Calculated properties

| compound | space group | system | method | remark | result |
|---|---|---|---|---|---|
| zinc-blende AlAs | F-43m | substitutional Ge impurity at the Al site, net magnetization 0 μB (q = +1), 1 μB (q = 0) | r²SCAN | such values missed their lab check | reorganization energy in charge state +1, from the optimized geometry of charge state 0 0.21 eV; HR factor, q = +1, starting at the q = 0 geometry 8.3; effective phonon energy ħΩ in charge state +1, along the +1/0 configuration coordinate 24 meV; reorganization energy in charge state 0, from the optimized geometry of charge state +1 0.19 eV; HR factor, q = 0, starting at the q = +1 geometry 7.7; effective phonon energy ħΩ in charge state 0, along the +1/0 configuration coordinate 22 meV |
| ordered Hf₀.₅Zr₀.₅O₂ | Pc | substitutional Y impurity at the Zr site paired with a H interstitial, μ_tot(q = -1) = 1 μB, μ_tot(q = -2) = 0 μB, q = -1 in a metastable atomic configuration | HSE | one charge is never the lowest (negative U); such values missed their lab check | reorganization energy in charge state -1, from the optimized geometry of charge state -2 1.78 eV; HR factor, q = -1, starting at the q = -2 geometry 70; effective phonon energy ħΩ in charge state -1, along the -1/-2 configuration coordinate 23 meV; reorganization energy in charge state -2, from the optimized geometry of charge state -1 2.55 eV; HR factor, q = -2, starting at the q = -1 geometry 74; effective phonon energy ħΩ in charge state -2, along the -1/-2 configuration coordinate 32 meV |
| 4H-SiC | - | substitutional Al impurity at the C site, C_k site, net magnetic moment 1 μB when the charge is +4 and 2 μB when it is +3 | HISS | it has rearranged away from the named sites; the spin is unsure; an unsure charge correction; such values missed their lab check | reorganization energy in charge state +4, from the optimized geometry of charge state +3 1.04 eV; reorganization energy in charge state +3, from the optimized geometry of charge state +4 1.10 eV |
| C | Fd-3m | substitutional Se dopant, net magnetization 1 μB (q = +1), 0 μB (q = 0) | r²SCAN | such values missed their lab check | reorganization energy in charge state +1, from the optimized geometry of charge state 0 0.37 eV; HR factor, q = +1, starting at the q = 0 geometry 7.4; effective phonon energy ħΩ in charge state +1, along the +1/0 configuration coordinate 50 meV; reorganization energy in charge state 0, from the optimized geometry of charge state +1 0.34 eV; HR factor, q = 0, starting at the q = +1 geometry 6.5; effective phonon energy ħΩ in charge state 0, along the +1/0 configuration coordinate 53 meV |
| bromellite (BeO) | - | substitutional B impurity at the Be site, μ_tot(q = -3) = 0 μB, μ_tot(q = -4) = 1 μB, q = -3 in a metastable atomic configuration | HSE | the same atoms are lower as another defect; an unsure charge correction; such values missed their lab check | reorganization energy in charge state -3, from the optimized geometry of charge state -4 1.59 eV; HR factor, q = -3, starting at the q = -4 geometry 22; effective phonon energy ħΩ in charge state -3, along the -3/-4 configuration coordinate 62 meV; reorganization energy in charge state -4, from the optimized geometry of charge state -3 1.83 eV; HR factor, q = -4, starting at the q = -3 geometry 25; effective phonon energy ħΩ in charge state -4, along the -3/-4 configuration coordinate 66 meV |
| sinoite (Si₂N₂O) | - | substitutional P impurity at the Si site, net magnetization 1 μB (q = 0), 0 μB (q = -1) | DD-r²SCAN | one charge is never the lowest (negative U); it has rearranged away from the named sites; such values missed their lab check | reorganization energy in charge state 0, from the optimized geometry of charge state -1 2.67 eV; reorganization energy in charge state -1, from the optimized geometry of charge state 0 2.76 eV |
| hafnon (HfSiO₄) | - | substitutional Zn impurity at the Hf site, net magnetization 1 μB (q = -1), 0 μB (q = -2) | HSE | one charge is never the lowest (negative U); such values missed their lab check | reorganization energy in charge state -1, from the optimized geometry of charge state -2 0.81 eV; HR factor, q = -1, starting at the q = -2 geometry 21; effective phonon energy ħΩ in charge state -1, along the -1/-2 configuration coordinate 28 meV; reorganization energy in charge state -2, from the optimized geometry of charge state -1 1.32 eV; HR factor, q = -2, starting at the q = -1 geometry 34; effective phonon energy ħΩ in charge state -2, along the -1/-2 configuration coordinate 33 meV |
| monoclinic ZrO2 | P21/c | Ir on Zr's site, net spin 3 μB at charge +2 and 2 μB at charge +1 | r²SCAN | the spin is unsure; such values missed their lab check | reorganization energy in charge state +2, from the optimized geometry of charge state +1 0.68 eV; HR factor, q = +2, starting at the q = +1 geometry 13; effective phonon energy ħΩ in charge state +2, along the +2/+1 configuration coordinate 42 meV; reorganization energy in charge state +1, from the optimized geometry of charge state +2 0.74 eV; HR factor, q = +1, starting at the q = +2 geometry 14; effective phonon energy ħΩ in charge state +1, along the +2/+1 configuration coordinate 42 meV |
| zinc-blende Si₀.₅Ge₀.₅ | - | substitutional B impurity at the Si site paired with a vacant Si site, alloy with ordered site occupancy, spin-only moment 1 μ_B at charge state -2, 0 μ_B at charge state -3 | DD-r²SCAN | the spin is unsure; the same atoms are lower as another defect; a lower electronic state was found; the pair isn't bound at some charges; such values missed their lab check | reorganization energy in charge state -2, from the optimized geometry of charge state -3 0.21 eV; HR factor, q = -2, starting at the q = -3 geometry 18; effective phonon energy ħΩ in charge state -2, along the -2/-3 configuration coordinate 12 meV; reorganization energy in charge state -3, from the optimized geometry of charge state -2 0.23 eV; HR factor, q = -3, starting at the q = -2 geometry 19; effective phonon energy ħΩ in charge state -3, along the -2/-3 configuration coordinate 12 meV |
| diamond-cubic Ge | Fd-3m | S–vacancy pair, net magnetization 0 μB (q = 0), 1 μB (q = -1) | HSE | the spin is unsure; depends on the cell's size; such values missed their lab check | reorganization energy in charge state 0, from the optimized geometry of charge state -1 0.06 eV; HR factor, q = 0, starting at the q = -1 geometry 6.9; effective phonon energy ħΩ in charge state 0, along the 0/-1 configuration coordinate 9 meV; reorganization energy in charge state -1, from the optimized geometry of charge state 0 0.09 eV; HR factor, q = -1, starting at the q = 0 geometry 11; effective phonon energy ħΩ in charge state -1, along the 0/-1 configuration coordinate 9 meV |
| alpha-quartz SiO₂ | P3₂21 | substitutional Zr impurity at the Si site paired with a vacant Si site, μ_tot(q = -2) = 0 μB, μ_tot(q = -3) = 1 μB, q = -2 in a metastable atomic configuration | HISS | it has rearranged away from the named sites; the same atoms are lower as another defect; a lower electronic state was found; one charge is never the lowest (negative U); an unsure charge correction; such values missed their lab check | reorganization energy in charge state -2, from the optimized geometry of charge state -3 3.70 eV; reorganization energy in charge state -3, from the optimized geometry of charge state -2 4.92 eV |
| monoclinic Ga₂O₃ | - | substitutional Hf impurity at the Ga site paired with a vacant Ga site, Ga sites: CN = 4 to O, d_avg = 1.84 Å, and CN = 4 to O, d_avg = 1.84 Å, M = 1 μB (q = -1), 0 μB (q = -2), metastable at q = -2 | r²SCAN | it has rearranged away from the named sites; one charge is never the lowest (negative U); such values missed their lab check | reorganization energy in charge state -1, from the optimized geometry of charge state -2 0.70 eV; HR factor, q = -1, starting at the q = -2 geometry 17; effective phonon energy ħΩ in charge state -1, along the -1/-2 configuration coordinate 30 meV; reorganization energy in charge state -2, from the optimized geometry of charge state -1 1.20 eV; HR factor, q = -2, starting at the q = -1 geometry 29; effective phonon energy ħΩ in charge state -2, along the -1/-2 configuration coordinate 36 meV |
| wurtzite AlN | - | substitutional O impurity at the N site paired with a H interstitial, μ_tot(q = +2) = 0 μB, μ_tot(q = +1) = 1 μB, q = +2 in a metastable atomic configuration | HISS | one charge is never the lowest (negative U); the pair isn't bound at some charges; such values missed their lab check | reorganization energy in charge state +2, from the optimized geometry of charge state +1 4.13 eV |
| diamond cubic Si | - | substitutional Zn dopant paired with a Cu interstitial, net magnetization 1 μB (q = 0), 0 μB (q = -1) | HSE | such values missed their lab check | reorganization energy in charge state 0, from the optimized geometry of charge state -1 0.10 eV; HR factor, q = 0, starting at the q = -1 geometry 5.2; effective phonon energy ħΩ in charge state 0, along the 0/-1 configuration coordinate 19 meV; reorganization energy in charge state -1, from the optimized geometry of charge state 0 0.13 eV; HR factor, q = -1, starting at the q = 0 geometry 5.6; effective phonon energy ħΩ in charge state -1, along the 0/-1 configuration coordinate 22 meV |
| molybdenite (MoS₂) | P6₃/mmc | substitutional F impurity at the S site, net magnetization 0 μB (q = +1), 1 μB (q = 0) | r²SCAN | such values missed their lab check | reorganization energy in charge state +1, from the optimized geometry of charge state 0 0.35 eV; HR factor, q = +1, starting at the q = 0 geometry 11; effective phonon energy ħΩ in charge state +1, along the +1/0 configuration coordinate 32 meV; reorganization energy in charge state 0, from the optimized geometry of charge state +1 0.26 eV; HR factor, q = 0, starting at the q = +1 geometry 12; effective phonon energy ħΩ in charge state 0, along the +1/0 configuration coordinate 21 meV |
| bixbyite In2O3 | Ia-3 | As on O's site, net spin 0 μB at charge +5 and 1 μB at charge +4, in a metastable form at charge +5 | HISS | it has rearranged away from the named sites; one charge is never the lowest (negative U); an unsure charge correction; such values missed their lab check | reorganization energy in charge state +5, from the optimized geometry of charge state +4 1.93 eV |
| wurtzite GaN | P6₃mc | substitutional Fe impurity at the Ga site paired with a substitutional Ge impurity at the Ga site, net magnetization 5 μB (q = +1), 4 μB (q = 0) | HISS | such values missed their lab check | reorganization energy in charge state +1, from the optimized geometry of charge state 0 0.62 eV; HR factor, q = +1, starting at the q = 0 geometry 8.6; effective phonon energy ħΩ in charge state +1, along the +1/0 configuration coordinate 68 meV; reorganization energy in charge state 0, from the optimized geometry of charge state +1 0.61 eV; HR factor, q = 0, starting at the q = +1 geometry 8.8; effective phonon energy ħΩ in charge state 0, along the +1/0 configuration coordinate 64 meV |
| monoclinic HfO₂ | P2₁/c | substitutional In impurity at the Hf site paired with a H interstitial, μ_tot(q = -1) = 1 μB, μ_tot(q = -2) = 0 μB, q = -2 in a metastable atomic configuration | r²SCAN | one charge is never the lowest (negative U); the pair isn't bound at some charges; one charge would lose its carrier to a band; such values missed their lab check | reorganization energy in charge state -1, from the optimized geometry of charge state -2 0.58 eV; HR factor, q = -1, starting at the q = -2 geometry 15; effective phonon energy ħΩ in charge state -1, along the -1/-2 configuration coordinate 25 meV; effective phonon energy ħΩ in charge state -2, along the -1/-2 configuration coordinate 21 meV |
| rutile SnO2 | P42/mnm | Os on Sn's site, net spin 1 μB at charge +3 and 0 μB at charge +2 | HSE | such values missed their lab check | reorganization energy in charge state +3, from the optimized geometry of charge state +2 0.72 eV; HR factor, q = +3, starting at the q = +2 geometry 19; effective phonon energy ħΩ in charge state +3, along the +3/+2 configuration coordinate 30 meV; reorganization energy in charge state +2, from the optimized geometry of charge state +3 0.76 eV; HR factor, q = +2, starting at the q = +3 geometry 19; effective phonon energy ħΩ in charge state +2, along the +3/+2 configuration coordinate 31 meV |
| cubic Y₂O₃ | - | substitutional Sb impurity at the Y site, Y site type: 6 × O at mean 2.28 Å, spin polarization 1 μB at q = -3 and 0 μB at q = -4 | HSE | it has rearranged away from the named sites; one charge is never the lowest (negative U); the same atoms are lower as another defect; such values missed their lab check | reorganization energy in charge state -3, from the optimized geometry of charge state -4 1.00 eV; HR factor, q = -3, starting at the q = -4 geometry 34; effective phonon energy ħΩ in charge state -3, along the -3/-4 configuration coordinate 24 meV; reorganization energy in charge state -4, from the optimized geometry of charge state -3 1.06 eV; HR factor, q = -4, starting at the q = -3 geometry 33; effective phonon energy ħΩ in charge state -4, along the -3/-4 configuration coordinate 27 meV |
| luzonite-type Ga₀.₇₅Al₀.₂₅As | - | substitutional Ag impurity at the Al site, ordered alloy | DD-RSH-CAM | unreliable, as a larger cell changes the relaxation energy greatly | dFC (electron capture, initial charge state -1) 0.16 eV; mean energy of the phonons coupled to electron capture by a center of charge -1 20 meV |
| α-Al2O3 | R-3c | F on O's site next to interstitial H, net spin 1 μB at charge -1 and 0 μB at charge -2, in a metastable form at charge -1 | HSE | one charge is never the lowest (negative U); it has rearranged away from the named sites; such values missed their lab check | reorganization energy in charge state -1, from the optimized geometry of charge state -2 2.17 eV; HR factor, q = -1, starting at the q = -2 geometry 54; effective phonon energy ħΩ in charge state -1, along the -1/-2 configuration coordinate 36 meV; reorganization energy in charge state -2, from the optimized geometry of charge state -1 1.95 eV; HR factor, q = -2, starting at the q = -1 geometry 41; effective phonon energy ħΩ in charge state -2, along the -1/-2 configuration coordinate 42 meV |
| cubic GaP | - | substitutional Ta impurity at the Ga site, net magnetization 2 μB (q = 0), 1 μB (q = -1) | HSE | the spin is unsure; such values missed their lab check | reorganization energy in charge state 0, from the optimized geometry of charge state -1 0.08 eV; HR factor, q = 0, starting at the q = -1 geometry 3.0; effective phonon energy ħΩ in charge state 0, along the 0/-1 configuration coordinate 23 meV; reorganization energy in charge state -1, from the optimized geometry of charge state 0 0.08 eV; HR factor, q = -1, starting at the q = 0 geometry 2.9; effective phonon energy ħΩ in charge state -1, along the 0/-1 configuration coordinate 23 meV |
| zinc-blende InP | F-43m | Ru on In's site, net spin 1 μB at charge 0 and 2 μB at charge -1 | HISS | such values missed their lab check | reorganization energy in charge state 0, from the optimized geometry of charge state -1 0.23 eV; HR factor, q = 0, starting at the q = -1 geometry 14; effective phonon energy ħΩ in charge state 0, along the 0/-1 configuration coordinate 16 meV; reorganization energy in charge state -1, from the optimized geometry of charge state 0 0.23 eV; HR factor, q = -1, starting at the q = 0 geometry 13; effective phonon energy ħΩ in charge state -1, along the 0/-1 configuration coordinate 16 meV |
| cubic CaF₂ | - | H interstitial, net magnetization 0 μB (q = +1), 1 μB (q = 0) | HISS | one charge is never the lowest (negative U); such values missed their lab check | reorganization energy in charge state +1, from the optimized geometry of charge state 0 6.48 eV |
| rhombohedral LaAlO₃ | R-3c | substitutional N impurity at the O site, μ_tot(q = +3) = 0 μB, μ_tot(q = +2) = 1 μB, q = +3 in a metastable atomic configuration | DD-r²SCAN | a lower electronic state was found; one charge is never the lowest (negative U); such values missed their lab check | reorganization energy in charge state +3, from the optimized geometry of charge state +2 1.47 eV |
| rutile TiO₂ | - | substitutional Ir impurity at the Ti site, net magnetization 2 μB (q = +3), 3 μB (q = +2) | HISS | the spin is unsure; depends on the cell's size; such values missed their lab check | reorganization energy in charge state +3, from the optimized geometry of charge state +2 0.85 eV; HR factor, q = +3, starting at the q = +2 geometry 21; effective phonon energy ħΩ in charge state +3, along the +3/+2 configuration coordinate 32 meV; reorganization energy in charge state +2, from the optimized geometry of charge state +3 0.93 eV; HR factor, q = +2, starting at the q = +3 geometry 23; effective phonon energy ħΩ in charge state +2, along the +3/+2 configuration coordinate 34 meV |
| InGaZnO₄ | P2/m | O self-interstitial paired with the O self-interstitial, ordered cations, spin moment of 0 μB in the +2 charge state and 1 μB in the +1 charge state, with the +2 state in a metastable geometry | DD-r²SCAN | a lower electronic state was found; one charge is never the lowest (negative U); the pair isn't bound at some charges; from an extrapolated curve; such values missed their lab check | reorganization energy in charge state +1, from the optimized geometry of charge state +2 4.14 eV |
| β-Si₃N₄ | - | substitutional C impurity at the Si site paired with a vacant N site, N site type: 3 × Si at mean 1.73 Å, spin polarization 0 μB at q = +1 and 1 μB at q = 0 | HISS | such values missed their lab check | reorganization energy in charge state +1, from the optimized geometry of charge state 0 1.27 eV; HR factor, q = +1, starting at the q = 0 geometry 14; effective phonon energy ħΩ in charge state +1, along the +1/0 configuration coordinate 89 meV; reorganization energy in charge state 0, from the optimized geometry of charge state +1 0.95 eV; HR factor, q = 0, starting at the q = +1 geometry 11; effective phonon energy ħΩ in charge state 0, along the +1/0 configuration coordinate 80 meV |
| wurtzite ZnO | P6₃mc | substitutional Cu impurity at the Zn site paired with a H interstitial, net magnetization 1 μB (q = +1), 0 μB (q = 0) | DD-r²SCAN | such values missed their lab check | reorganization energy in charge state +1, from the optimized geometry of charge state 0 1.08 eV; HR factor, q = +1, starting at the q = 0 geometry 26; effective phonon energy ħΩ in charge state +1, along the +1/0 configuration coordinate 37 meV; reorganization energy in charge state 0, from the optimized geometry of charge state +1 0.89 eV; HR factor, q = 0, starting at the q = +1 geometry 31; effective phonon energy ħΩ in charge state 0, along the +1/0 configuration coordinate 24 meV |
| c-BN | - | substitutional C impurity at the B site, net magnetization 0 μB (q = +1), 1 μB (q = 0) | DD-r²SCAN | one charge is never the lowest (negative U); from an extrapolated curve; such values missed their lab check | reorganization energy in charge state 0, from the optimized geometry of charge state +1 2.37 eV; HR factor, q = 0, starting at the q = +1 geometry 28 |
| cubic BP | - | substitutional Ta impurity at the B site | r²SCAN with HSE06 band edges | a charge may not be stable; unreliable, as a larger cell changes the relaxation energy greatly | dFC (electron capture, initial charge state +1) 0.53 eV |